Computed values

C12H12N2O4 [Cc]
functional: r2SCAN+rVV10 shifted to the HSE06 gap
onset of direct absorption at 1 per μm: 4.52 eV
calculated onset above band gap: 0.08 eV
onset of direct absorption at 10 per μm: 4.52 eV
direct absorption at 589 nm: 0.00 per μm
efficiency of an ideal solar cell 0.5 μm thick by direct absorption: 0.0 %

Ca$_2$SrBr$_6$ [C2/m]
functional: r2SCAN+rVV10 shifted to the HSE06 gap
onset of direct absorption at 1 per μm: 5.93 eV
calculated onset above band gap: 0.28 eV
onset of direct absorption at 10 per μm: 6.27 eV
direct absorption at 589 nm: 0.00 per μm
efficiency of an ideal solar cell 0.5 μm thick by direct absorption: 0.0 %